formula, space group, method, rms displacement along one axis at 0 K (Te) [Å], rms displacement along one axis at 0 K (Se) [Å]
triclinic TeSe, #1, r²SCAN+rVV10, 0.043, 0.048